First-principles data

Calculations on AlInSrO4 (space group Pna21, #33) with r²SCAN yield a density of 4.68 g/cm³, an energy above competing phases of 127 meV/atom and a cohesive energy of 5.39 eV/atom.
Calculations on YSbSe4 (space group Pnma, #62) with r2SCAN+rVV10 yield a volume of 25 Å³/atom.
Calculations on Mg2Cd4Ge3 (space group Immm) with r2SCAN+rVV10 yield a net magnetic moment of 0.0 μB/atom.
With r²SCAN, we obtain for CuMn2Te2 (space group P4mm) a formation energy of -0.3 eV/atom.
Calculations on RuYLa2O6 (space group P21/c, #14) with r²SCAN (remark: the magnetic order is undecided) yield a net magnetic moment of 0.1 μB/atom.
With r²SCAN, we obtain for Sr2YBiSe5 (space group P-1) a density of 5.10 g/cm³, an energy above competing phases of 29 meV/atom and a cohesive energy of 4.28 eV/atom.
Calculations on VCrBaOS2 (space group Imma, #74) with r²SCAN yield a density of 4.87 g/cm³, a cohesive energy of 4.98 eV/atom and a states at Fermi level of 0.096 per eV per atom.
With PBEsol+DMFT at 600 K, we obtain for Ti3V2N5 (space group P63/mmc) (double counting: following, bands: pbesol, kelvin: 600) a magnetic ions' share of the states at the poorer edge of the gap by DMFT, taken as 0 if there is no gap or a wide band sets it of 0.00 %.
Calculations on Fe2Ni2O5 (space group C2/m, #12) with r2SCAN+U yield a density of 5.57 g/cm³ and an energy above competing phases of 57 meV/atom.
With diffusion Monte Carlo on cohesion (with LDA's fixed nodes), we obtain for SrAlC2 (space group R-3m) a cohesive energy by diffusion Monte Carlo of 5.22 eV per atom.
With r²SCAN, we obtain for MoCaSrO5 (space group P21/c, #14) a density of 3.90 g/cm³, an energy above competing phases of 104 meV/atom and a cohesive energy of 5.74 eV/atom.
With r2SCAN+rVV10, we obtain for AuSbO (space group P21/c) a density of 9.66 g/cm³, an energy above competing phases of 54 meV/atom, a cohesive energy of 3.91 eV/atom and a states at Fermi level of 0.13 per eV per atom.
Measurements on AlPO4 (phase not stated) find a formation enthalpy of -1733.8 kJ/mol (single crystal, 298 K). With r²SCAN, we obtain for AlPO4 (space group Pnma, #62) a formation energy of -2.8 eV/atom.
With r²SCAN, we obtain for MgCuOF2 (space group P1, #1) a volume of 11 Å³/atom.
Calculations on Ta2MgO5 (space group C2, #5) with r²SCAN yield a volume of 11 Å³/atom.
Calculations on IrScFe2O6 (space group P-3m1, #164) with r²SCAN yield a shear modulus of 76 GPa and a Young's modulus of 202 GPa.
Calculations on Pd2In3 (space group P-3m1) with r²SCAN yield a net magnetic moment of 0.0 μB/atom.
Calculations on Al2Sr2O5 (space group C2/c, #15) with PET-MAD, harmonic, on a structure that the potential relaxed and DFT didn't yield a lowest optical phonon at Γ (negative if imaginary) by a learned potential of -90 cm⁻¹, a highest phonon at Γ without the LO shift by a learned potential of 914 cm⁻¹, a lowest phonon among the waves that double the cell (negative if imaginary) by a learned potential of -65 cm⁻¹, a most imaginary phonon (negative, or 0 if there is none) by a learned potential of -90 cm⁻¹ and a top of the phonon spectrum by a learned potential of 943 cm⁻¹.
Calculations on Bi3Lu2 (space group P4/nmm, #129) with r2SCAN+rVV10 yield a volume of 31 Å³/atom.
With r2SCAN+rVV10, we obtain for ZnAuPtY(110) surface (space group F-43m, #216) a surface energy of 1.1 J/m2.
Calculations on Mo2SnBa2N4 (space group P21, #4) with r²SCAN yield a formation energy of -0.7 eV/atom.
Calculations on TiCrF8 (space group P-1, #2) with r2SCAN+U+rVV10 yield a formation energy of -3.1 eV/atom.
Calculations on Zr2CO2 (space group P21/m, #11) with r2SCAN+rVV10 yield a density of 6.19 g/cm³, an energy above competing phases of 77 meV/atom, a cohesive energy of 7.69 eV/atom and a states at Fermi level of 0.04 per eV per atom.
Calculations on WLiSbO6 (space group Pbcn, #60) with r²SCAN yield a density of 6.64 g/cm³, an energy above competing phases of -5 meV/atom and a cohesive energy of 5.30 eV/atom.
With r²SCAN, we obtain for Ru2AuYO6 (space group Cm, #8) a computed band gap of 0.0 eV.
Calculations on Mn2Al (space group I4/mmm) with OFR2 yield a volume of 11 Å³/atom.
With r²SCAN, we obtain for Mn2WGa (space group Fm-3m) a formation energy of 0.0 eV/atom.
With r²SCAN, we obtain for Ti4ON4(110) surface (space group I4/m, #87) a work function of 3.6 eV.
With r²SCAN, we obtain for CuPtFeCrW4 (space group P-1, #2) a volume of 15 Å³/atom.
With r2SCAN+U, we obtain for MoSnO4 (space group Pmn21, #31) (remark: the magnetic order is undecided) a largest atomic moment of 1.17 μB, a magnetisation of 0.33 T and a lead of parallel spins over the best other order of 0.0 meV per magnetic atom.
Calculations on Au3P2 (space group Cmcm, #63) (no spin) with r2SCAN+rVV10 yield a density of 11.17 g/cm³, a cohesive energy of 3.68 eV/atom and a states at Fermi level of 0.209 per eV per atom.
With HSE, we obtain for AlAuZr (space group F-43m, #216) a computed least direct gap of 0.86 eV.